{"formula": "diamond cubic elemental silicon", "sg": "Fd3̄m, No. 227", "case": "Te-vacancy pair (Te_{Si}–V_{Si}), charge +1, spin 1/2, about Cs symmetry, nucleus: Si with 4 Si at 2.35 to 2.36 Å, 5.9 Å from the atom with the most spin", "xc": "DD-PBE0 on HSE06 geometries", "remark": "the isotropic part lacks core polarization", "isotropic hyperfine constant a(²⁹Si) [MHz]": -10.3, "silicon-29 dipolar hyperfine coupling constant (A∥ − A_iso)/2 [MHz]": -1.87}